According to hybrid DFT (HSE06), the O vacancy (VO) in tin(IV) sulfite (P2₁/c) (Wyckoff 4e, x = 0.27, y = 0.16, z = 0.21) has a transition level ε(+/2+) measured from the VBM of 0.96 eV, a transition level ε(+/2+) measured down from the CBM of 3.42 eV, a transition level ε(0/+) measured from the VBM of 1.89 eV, a transition level ε(0/+) measured down from the CBM of 2.49 eV, a transition level ε(-/0) measured from the VBM of 3.10 eV and a transition level ε(-/0) measured down from the CBM of 1.27 eV.
At the DFT (r2SCAN) level, the (011̄) surface plane of NH₄Zn₄(NH₃)(PO₄)₃ (P1̄) (terminated by H (out of H₂O) over O, HO (out of H₂O) and N) shows a surface formation energy of 0.56 J m⁻².